methylated amorphous SiO₂ with 2.8 Si-CH₃/nm² and 1.4 OH/nm² (model of SiOCH), tricarbonyl(trimethylenemethane)ruthenium adsorbed, 1.45 nm² cell, gas at 10 Pa
functional: transition-state theory on r²SCAN+rVV10
remark: not checked against measurements; one patch of a glass that a learned potential made; the slab may have a lower form
base-10 logarithm of the equilibrium fractional coverage of the intact adsorbate at 250 °C, without reactions: -8.4